DFT results

1. zirconium osmium arsenide (ZrOsAs) [P-62m], (10-10)-oriented surface, 22.7 Å thin film: GGA-PBEsol electronic DOS in a window of about ±0.2 eV centered on the Fermi energy 0.578 states/eV per atom